Simulation summary

formula  case  theory  remark  result
GaN  Ni on the Ga site (NiGa), charge -1, 2 unpaired electrons, no free-carrier scattering, 1e20 defects/cm³  r²SCAN + T-matrix and Boltzmann transport  this method missed its lab check on dopants that give free carriers; leaves out scattering by the defect's spin or reorientation  avg. phonon-defect scattering rate (ΔM only, f = 1 THz) 0.0011 ns⁻¹; avg. phonon-defect scattering rate (ΔM only, f = 1.5 THz) 0.0059 ns⁻¹; avg. phonon-defect scattering rate (ΔM only, f = 2 THz) 0.019 ns⁻¹; avg. phonon-defect scattering rate (ΔM only, f = 3 THz) 0.12 ns⁻¹; avg. phonon-defect scattering rate (ΔM only, f = 4 THz) 0.58 ns⁻¹; avg. phonon-defect scattering rate (ΔM only, f = 6 THz) 3.9 ns⁻¹
NbOI2-structured NbOI2 in the monolayer limit  at +1% biaxial strain, relaxed from a polar start  r²SCAN+rVV10  not checked against measurements  metal-oxygen chain-axis lattice constant 3.933 Å; lattice constant along the halogen-bridged axis 7.586 Å; thickness between the outermost atomic planes 4.57 Å; metal dimerization, long minus short metal-metal distance across the halogen bridges 1.287 Å; in-plane polarization P_2D 146 pC/m; cation effective charge over the full polar displacement 9.2 e